First-principles data

Within r2SCAN, a (013)-oriented surface of Y3Zn4Si4 in No. 71 is found to have a surface energy per unit area of 0.9 J/m².

Within r2SCAN, a (110)-oriented surface of L21 ScPd2Al is found to have a surface energy per unit area of 1.4 J/m².

Within r2SCAN, a (112)-oriented surface of NdCo9Ga4 in No. 140 is found to have a surface energy per unit area of 1.8 J/m².

A (311)-oriented surface of Ga7AlAs8 in No. 216 was studied in r2SCAN, where its surface energy per unit area equals 0.9 J/m².

Within r2SCAN, a (001)-oriented surface of Sr2Ti2O5 in No. 123 is found to have a surface energy per unit area of 1.1 J/m².

A (001)-oriented surface of HfMnSi2 in No. 55 was studied in r2SCAN, where its surface energy per unit area equals 1.9 J/m².

Within r2SCAN+rVV10, a (011)-oriented surface of CNSOF5 in No. 2 is found to have a surface energy per unit area of 0.1 J/m².

A (101)-oriented surface of BaSr4O5 in No. 12 was studied in r2SCAN, where its surface energy per unit area equals 0.6 J/m².

A (01-15)-oriented surface of SrSn3Se4 in No. 166 was studied in r2SCAN+rVV10, where its surface energy per unit area equals 0.3 J/m².

The (221) surface of TaGe in P213 was studied in PBEsol, where its surface energy per unit area equals 2.3 J/m².

Within r2SCAN, a (10-14)-oriented surface of RbCd4As3 in No. 166 is found to have a surface energy per unit area of 0.3 J/m².

Within r2SCAN, a (02-21)-oriented surface of Ti2NbMo2 in No. 166 is found to have a surface energy per unit area of 2.7 J/m².

The (311) surface of Mg6MnO8 in Fm-3m was studied in r2SCAN+U+rVV10 (remark: may be polar), where its surface energy per unit area equals 2.2 J/m².

Within r2SCAN, a (11-20)-oriented surface of WC-type ZrTe is found to have a surface energy per unit area of 1.1 J/m².

The (0001) surface of Hf3GeC2 in P63/mmc was studied in r2SCAN, where its surface energy per unit area equals 2.4 J/m².

Within r2SCAN+U, a (111)-oriented surface of V3BO6 in No. 62 is found to have a surface energy per unit area of 1.6 J/m².

Within r2SCAN, the (201) surface of Rb2ZnGeTe4 in I-42m is found to have a surface energy per unit area of 0.3 J/m².

A (201)-oriented surface of LaSnO in No. 129 was studied in r2SCAN, where its surface energy per unit area equals 0.7 J/m².

The (311) surface of Nd4MgIr in F-43m was studied in r2SCAN, where its surface energy per unit area equals 1.0 J/m².

A (211)-oriented surface of Na2Sr6Ni in No. 225 (NSP calculation) was studied in r2SCAN, where its surface energy per unit area equals 0.4 J/m².

Within RPBE, a (201)-oriented surface of testibiopalladite (PdSbTe) is found to have a surface energy per unit area of 0.4 J/m².

Within r2SCAN+U, a (023)-oriented surface of MnV2O5 in No. 63 (remark: perhaps lowered by a distortion) is found to have a surface energy per unit area of 0.9 J/m².

A (0001)-oriented surface of TiMnGe in No. 189 was studied in r2SCAN, where its surface energy per unit area equals 1.9 J/m².

Within r2SCAN, the (101) surface of Y12Ag5In in Immm is found to have a surface energy per unit area of 1.1 J/m².

The (110) surface of FeNi8 in I4/mmm was studied in r2SCAN, where its surface energy per unit area equals 2.6 J/m².

Within r2SCAN, a (11-1)-oriented surface of W3I7 in No. 14 is found to have a surface energy per unit area of 0.1 J/m².

Within r2SCAN+rVV10, a (001)-oriented surface of NaGaP in No. 12 is found to have a surface energy per unit area of 0.3 J/m².

A (1-10)-oriented surface of NaAg15Al16Te8Se24 in No. 1 was studied in r2SCAN, where its surface energy per unit area equals 0.4 J/m².

Within r2SCAN, a (221)-oriented surface of Zr2AuBe2 in No. 127 is found to have a surface energy per unit area of 2.2 J/m².

A (100)-oriented surface of SrMg8Hg3Se12 in No. 1 was studied in r2SCAN (remark: may be polar), where its surface energy per unit area equals 0.6 J/m².

Within r2SCAN, the (22-1) surface of Zn16SnSi7O40 in Cm is found to have a surface energy per unit area of 0.7 J/m².

Within r2SCAN, a (110)-oriented surface of CaSc16Al47 in No. 139 is found to have a surface energy per unit area of 1.3 J/m².